Computed values

With PBE0, we obtain for the Lu(Hf)-Sr(Hf) complex in monoclinic HfO2 (remark: the host may rearrange around Lu_Hf–Sr_Hf(+2); the host may rearrange around Lu_Hf–Sr_Hf(0)) a transition level above valence band (+2/0) of 0.55 eV.
With r2SCAN with HSE06 band edges, we obtain for the Vac(Ta) defect in AlTaO4 (I4_1md, no. 109) (remark: further charges may be stable) a zero phonon line (hole capture at charge -4) of 2.29 eV, a relaxation energy (hole capture at charge -4) of 1.04 eV, a mean phonon energy (hole capture at charge -4) of 60 meV, a lower bound on the Huang Rhys factor (hole capture at charge -4) of 17.4, a classical barrier to nonradiative capture (hole capture at charge -4) of 0.37 eV and an emission peak if radiative (hole capture at charge -4) of 1.25 eV.